Formula & Space group & Case & Theory & Remark & Result \\
\hline
zinc-blende GaAs & F$\bar{4}$3m, no. 216 & pair made of a H interstitial defect and a Se-for-As substitution, charge +1, spin 1/2, about C3v symmetry, nucleus: As with 4 Ga at 2.44 to 2.45 Å, 8.56 Å from the atom with the most spin, mean of 3 alike & hybrid DFT (HSE06) & this charge is never the stable one; the isotropic part lacks core polarization; in a test radical the isotropic part was over 25% off the all-electron value & ⁷⁵As hyperfine principal component A$_1$ (ordered by increasing magnitude) 15.1 MHz; intermediate-magnitude principal value of the ⁷⁵As hyperfine tensor 15.6 MHz; arsenic-75 hyperfine tensor eigenvalue with the largest absolute value 27.2 MHz \\
cubic Ir & Fm$\bar{3}$m, no. 225 & Si_Ir–O_Ir pair (with O off-center), 108-site cell, d$_{pair}$ = 2.97 Å, site-to-site distance 2.72 Å, 1 host neighbor in common, CN(O–Ir) = 3 & DFT (r2SCAN) & - & relaxation volume change ΔV$_{rel}$ on pairing 0.4 Å^3; maximum host-atom displacement 0.14 Å; net Bader charge of silicon 0.94 e; nearest Si–Ir separation 2.62 Å; off-centre shift of silicon relative to its lattice site 0.06 Å; net Bader charge of oxygen -0.80 e \\
3C-SiC & - & Cr-for-C substitution, net charge +2, 2 unpaired e⁻, Cr relaxes off-site to a V-Cr_i-like complex, 1E20 defects/cc, no scattering by free electrons or holes & r²SCAN + T-matrix and Boltzmann transport & this method missed its lab check on dopants that give free carriers; the defect's scattering is probably a little low; leaves out scattering by the defect's spin or reorientation; rough, as a distortion around the defect is nearly unstable; the force constants are rough & mean phonon-defect scattering rate τ⁻¹ at a frequency of 2 THz 3.2 ns⁻¹; mean phonon-defect scattering rate τ⁻¹ at a frequency of 3 THz 360 ns⁻¹; mean phonon-defect scattering rate τ⁻¹ at a frequency of 4 THz 80 ns⁻¹; mean phonon-defect scattering rate τ⁻¹ at a frequency of 6 THz 200 ns⁻¹; mean phonon-defect scattering rate τ⁻¹ at a frequency of 8 THz 250 ns⁻¹; mean phonon-defect scattering rate τ⁻¹ at a frequency of 12 THz 200 ns⁻¹ \\
hydroxylated monoclinic HfO2(-111), with 2.3 terminal OH and 2.3 bridging OH per nm², then modified (OH replaced by Cl: 0.8 per nm²) & - & recoil ejection of Hf from the surface, kick along the outward normal to the Hf atom, which has 6 Hf-O and 1 Hf-Cl bonds to the surface and lies 1.91 Å below the highest atom, 1.31 nm² cell at 0 K & RPBE on r²SCAN geometries & not checked against measurements & energy to remove a neutral Hf atom to infinity without relaxation 22.47 eV \\